DFT results

According to RPBE on r2SCAN+rVV10 geometries, a short-circuited W(110)/Hf0.5Zr0.5O2(001)/W(110) capacitor with a polar Pca2_1 film (8 cation monolayers, chemically ordered alloy, epitaxially strained bcc W, ideal abrupt monodomain, nonpolar reference cubic fluorite, Pt substituted for the electrode metal in the plane next to the film at the top interface, P pointing toward the bottom, away from the top interface) (remark: not checked against measurements; an electrode reconstructed) has an electric field across the film thickness (negative when opposing the polarisation) of -0.9 MV/cm.
At the TASK on r2SCAN+rVV10 geometries level, a shorted metal/ferroelectric/metal capacitor with P4mm BaTiO3 (001) on SrO-ended SrRuO3(001) (bottom) and under SrO-ended SrMoO3(001) (top) (17 cation planes thick, ending in TiO2, cubic perovskite SrRuO3 and cubic perovskite SrMoO3 strained to fit the film, abrupt single-domain model, polarized away from the top interface) (remark: not checked against measurements; sensitive to the k-mesh; sensitive to spin; a band edge is near the Fermi level in r2SCAN+rVV10, so carriers may spill into the film) shows an electric field across the film thickness (negative when opposing the polarisation) of -0.8 MV/cm.
At the PBEsol on r2SCAN+rVV10 geometries level, a short-circuited Mo(110)/Hf0.5Zr0.5O2(001)/Mo(110) capacitor with a polar Pca2_1 film (8 cation monolayers, chemically ordered alloy, epitaxially strained bcc Mo, ideal abrupt monodomain, nonpolar reference cubic fluorite, W substituted for the electrode metal in the plane next to the film at the top interface, P pointing toward the bottom, away from the top interface) (remark: not checked against measurements) shows an electric field across the film thickness (negative when opposing the polarisation) of 0.5 MV/cm.
According to r2SCAN+rVV10, a shorted capacitor of polar (Pca21) Hf0.5Zr0.5O2 (001) between Ti-ended TiN(111) electrodes (8 cation planes thick, ordered alloy, rock-salt TiN strained to fit the film, abrupt single-domain model, polarization counted from cubic fluorite, with W in place of all the outermost cations and 1 O added for each outermost cation at its top interface, polarized away from the top interface) (remark: not checked against measurements; the film became distorted at an interface) has an electric field across the film thickness (negative when opposing the polarisation) of -10.3 MV/cm.